Calculated properties

thermal ALD of iridium from (ethylcyclopentadienyl)(1,3-cyclohexadiene)iridium(I) and H$_2$O on Ir(100), doses: 10 Pa for 2 s then 100 Pa for 10 s, with 5 s purges, chd: 1,3-cyclohexadiene; a mean-field microkinetic model on optB88-vdW//rev-vdW-DF2 (worse than guessing on published processes) (remark: this model missed its lab check; the model has no sink for the precursor's carbon, so any that stays limits growth; no sign that the precursor is stable); highest temperature of the ALD window (scanned from 50 to 400 °C) 400 °C
reaction Al(CH2CHCH2)(N(CH3)2)2* → Al(CH2CHCH2)(N(CH3)2)* + N(CH3)2* on Al-terminated Ni2Al3(10-11); RPBE//rev-vdW-DF2; activation barrier from the adsorbed reactant 0.60 eV; energy of the transition state relative to the gas-phase reactant -0.85 eV
cobalt disilicide [No. 225], Fe on the Si site ($\mathrm{Fe_{Si}}$); DFT (r2SCAN) (remark: not checked against measurements); solution energy (against bulk Fe and bulk Si) 1.01 eV
H_i near the interfaces of the Hf$_{0.5}$Zr$_{0.5}$O$_2$/SiO$_2$/Si(001) stack, 0.7 Å into the amorphous SiO2 from interface 1, the upper (001) face of Si against SiO2, bonded to 2 Si at charge +1, bonded to 1 Si at charge -1, Fermi level at the VBM of Si, against H2 molecules; HISS (remark: one site in one model; its depth differs with its charge; not checked against measurements); formation energy (charge +1) 0.34 eV
zinc blende ZnO doped with 16.7% Mn on the cation sites, 0 GPa, Zn$_{40}$Mn$_8$O$_{48}$ quasirandom supercell, single configuration; DFT (PBEsol) (remark: not checked against measurements; an electronic state is unsure); lattice constant a 4.571 Å
amorphous multicomponent oxide with In, Ga and Zn cations in a mole ratio of 3:1:1, O atom (bonded to 3 In and 1 Zn; 2.70 Å from the defect) at an O vacancy holding one H (charge +1; as H on metal; the missing O was bonded to 2 In, 1 Ga and 1 Zn; nearest metals Ga at 1.7 Å, In at 2.2 Å, In at 2.3 Å, Zn at 2.7 Å and Ga at 3.2 Å); HSE06 on r2SCAN geometries (remark: such values missed their lab check; a learned potential made the glass; includes a lasting rearrangement of the glass); quadrupole coupling C_Q of ¹⁷O 3.14 MHz
orthorhombic Hf0.5Zr0.5O2(100) on amorphous Al2O3, O atom (bonded to 2 Al at 1.85 to 1.94 Å, 1 Hf at 2.32 Å and 1 Zr at 2.34 Å; 2.4 Å from the defect's centre; 0.3 Å into the amorphous Al2O3 from the interface) at an O vacancy (charge -1; spin moment 1 μB; at the interface) in a stack; PBEsol ΔSCF on HSE06 geometries (remark: atoms' shifts narrowly missed their lab check; one small model of the interface; the alloy is an ordered stand-in; the mean of any spin-split line; includes this model's interface dipole); core-level O 1s binding-energy shift (relative to the mean line inside the orthorhombic Hf0.5Zr0.5O2 without the defect) 0.08 eV
alpha-titanium, Ti-vacancy-assisted migration of Ti-site Nb, path: the lowest for long-range travel within one plane; RPBE (remark: a rival form or path lies close; the same calculation in PBEsol missed its lab check); migration volume (positive if pressure raises the barrier) -1.2 Å³; slope of the migration barrier with tensile biaxial strain in the (001) plane -7 meV/%; slope of the migration barrier with tensile strain under uniaxial stress along [100] (minimum over orientations) -66 meV/%; slope of the migration barrier with tensile strain under uniaxial stress along [100] (maximum over orientations) 84 meV/%
zinc-blende InP [F-43m], Sn on In's site next to a vacancy of P, charge +1, spin 1/2, about Cs symmetry, nucleus: P with 4 In at 2.55 to 2.58 Å, 2.55 Å from the atom with the most spin, mean of 2 alike; hybrid DFT (HSE06) (remark: this charge is never the stable one; the isotropic part lacks core polarization); isotropic ³¹P hyperfine coupling a 93.0 MHz; axial ³¹P hyperfine coupling b (A∥ = a + 2b) 16.1 MHz
neutral Si–N hydrolysis of Si(OH)$_3$-NHSiH$_3$ (Si3N4 cluster model) in water, in neat water with 4 additional explicit waters, associative route; B3LYP-D4/C-PCM (remark: this method missed its lab check; ωB97M-V's Si-N barriers are far below those from measured etch rates); Gibbs energy rise at 25 °C (between the two points that set ωB97M-V's barrier) 90.2 kJ/mol
Ag at the Σ9 (114)[1$\bar{1}$0] symmetric tilt boundary in face-centred cubic Rh, substituted for Rh, areal solute concentration 3.26 atoms/nm²; r2SCAN + Landauer transport (remark: this method missed its lab check on pure metals' clean boundaries; may not be converged); specific resistance added to the clean boundary's 0.161 fΩ m²; specific resistance 0.570 fΩ m²; mean electron reflection probability 57.5 %; Landauer conductance per area 1.008 ×10¹⁵ S/m²
(101)-oriented alpha-cristobalite SiO$_2$ with 4.9 Q3 Si-OH surface sites per nm², band of the O-H stretch of weakly hydrogen-bonded OH bonded to Si (2 modes per cell) at the reacting site after the step O-MoCl4* + SiH4 → O-MoHCl3* + SiH3Cl (earlier: MoCl5 binds at O-H and loses Cl as HCl), simulation cell of 1.6 nm²; rev-vdW-DF2 (remark: such values missed their lab check in r2SCAN+rVV10; the product may have lower forms); harmonic wavenumber (intensity-weighted mean) 3602 cm-1